* hexagonal AlAu [#187], substitutional germanium on the aluminum site (Ge_{Al}), 1/12 substitution: N12 substitution energy 0.70 eV
* hexagonal Ga6AuCu5Mn6 [#189], distant dopant pair: MACE-MPA-0 (machine-learned potential) pair interaction energy (negative = attractive) 0.004 eV
* orthorhombic Mo3Nb2Si10 [#69], (001) surface, 11.4 Å thick: TM WF 3.77 eV
* ZrTa3W8 [P3m1]: EAM (force field) compression modulus 231 GPa
* tetragonal Pd12Y3La [#123], neutral palladium self-interstitial (Pd_{i}), 32-atom simulation cell, with respect to the elemental phases: PBEsol E_f 1.79 eV
* tetragonal Rh4MgGe6 [#121], neutral rhodium vacancy (V_{Rh}), 33-atom simulation cell, with respect to the elemental phases: r2SCAN E_f 2.80 eV
* monoclinic ZnPtRu3 [#15]: r2SCAN formation energy 0.02 eV/atom
* tetragonal ordered PbSnTe1.5S0.5 [#123]: SevenNet-0 (machine-learned potential) (remark: doubtful: the cell and its end members may not have kept one structure) energy of mixing ΔE_mix (reference states: PbSnS2 and PbSnTe2, both in space group P4/mmm) 61.54 meV atom⁻¹
* trigonal Al6RhIr3 [#156], neutral aluminum vacancy (V_{Al}) (site 1 of 6), periodic cell with 30 atoms: HSE06 average DOS within approximately ±0.4 eV of the Fermi level 0.354 states/eV per atom
* orthorhombic Sn5Si7 [#25], neutral silicon vacancy (V_{Si}) (site 4 of 7), periodic cell with 24 atoms: mBEEF total magnetic moment per cell 0.077 μ_B, maximum atom-resolved spin moment 0.015 μ_B
* Sn3Se4 [R-3m], sheet, 2 layers: LDA (remark: doubtful) average DOS within approximately ±0.2 eV of the Fermi level 0.484 states/eV per atom
* tetragonal ordered Hf0.5Zr2.5Ru2 [#123], (110) surface, 9.1 Å thick: MACE-MPA-0 (machine-learned potential) specific surface energy 1.75 J m⁻²
* trigonal ordered Cd0.75Zn0.25S0.5Te0.5 [#156], (11-20) surface, 4.3 Å thick: r2SCAN+SOC (remark: doubtful: it includes the strain energy of another functional's geometry) specific surface energy 0.24 J m⁻²
* rhombohedral GeAs2Te4 [#166], substitutional rhenium on the tellurium site (Re_{Te}) (3-fold site), 1/16 substitution: r2SCAN+rVV10 average nearest-neighbor distance at the 3-coordinate dopant site 2.396 angstrom, relative variation of the volume per atom -3.726 %
* monoclinic Ag4Lu [#12], neutral lutetium vacancy (V_{Lu}), periodic cell with 30 atoms: r2SCAN average DOS within approximately ±0.4 eV of the Fermi level 0.335 states/eV per atom
* Sc6RuTe2 [P31m], Se substituting for Te, 1 in 6: PBEsol substitution energy -0.46 eV
* TaOsSb, (110) film, about 13 Å thick (on the ordered crystal's own axes): MGGAC ionization energy 4.42 eV
* tetragonal Ga2GeS [#122], (110) surface, 15.8 Å thick: HSE06 theoretical band-gap energy 1.59 eV
* trigonal W2NbS3Se3 [#156], substitutional vanadium on the niobium site, 1/4 substitution: r2SCAN+D3(BJ) substitution energy 0.19 eV
* β-moly disilicide: PBEsol a 4.577 angstrom, unit cell dimension c 6.570 angstrom [experimental value: a = 4.642, c = 6.529 Å (hexagonal C40, metastable phase)]
* L12 titanium trialuminide [#221], substitutional bismuth on the titanium site (Bi_{Ti}), 1/8 substitution: PBEsol average DOS within approximately ±0.4 eV of the Fermi level 0.583 states/eV per atom
* trigonal Y2CI2 [#164], 2D slab, 3L: HSE06+D3 cleavage energy Ecl 0.19 J m⁻²
* tetragonal GaPdRh [#107], substitutional gold on the palladium site (Au_{Pd}), 1/9 substitution: PBEsol average DOS within approximately ±0.4 eV of the Fermi level 0.648 states/eV per atom
* hexagonal CrMoWC3 [#174], substitutional titanium on the chromium site (Ti_{Cr}), 1/6 substitution: HSE06 substitution energy -1.34 eV
* delta′-NbN [P63/mmc], Re substituting for Nb, 1 in 18: LDA (VWN) average DOS within approximately ±0.4 eV of the Fermi level 0.207 states/eV per atom
* orthorhombic ZnPt5Sc2 [#55]: HSE06 average DOS within approximately ±0.4 eV of the Fermi level 0.109 states/eV per atom
* tetragonal Ga4Co5Mg [#123]: PBEsol average DOS within approximately ±0.2 eV of the Fermi level 0.401 states/eV per atom
* tetragonal Co2FeCr [#123], neutral iron vacancy (V_{Fe}), periodic cell with 32 atoms: OFR2 (remark: doubtful) average DOS within approximately ±0.4 eV of the Fermi level 0.915 states/eV per atom, spin polarisation in the vicinity of the Fermi level -70.36 %, total magnetic moment per cell 12.17 μ_B, maximum atom-resolved spin moment 2.851 μ_B
* hexagonal ZnPtBa [#194], neutral barium vacancy (V_{Ba}), 24-atom simulation cell, with respect to the elemental phases: PET-OMAD-S (machine-learned potential) E_f 3.07 eV
* orthorhombic CdPb5Se3Te3 [#25], neutral tellurium vacancy (V_{Te}) (site 3 of 3), periodic cell with 24 atoms: HSEsol theoretical largest energy gap near the Fermi level 0.298 eV, theoretical energy of the lowest unoccupied state relative to the highest occupied state 0.000 eV
* trigonal Al6CuAgNi2 [#156], neutral aluminum antisite on the nickel site (Al_{Ni}) (site 1 of 2), 40-atom simulation cell, with respect to the elemental phases: PET-OMat-S (machine-learned potential) E_f 2.20 eV
* monoclinic Au5Pd5Sc2 [#12], substitutional copper on the gold site (Cu_{Au}) (next to 4 Au, 6 Pd and 2 Sc), 1/15 substitution: r2SCAN+SOC average DOS within approximately ±0.4 eV of the Fermi level 0.307 states/eV per atom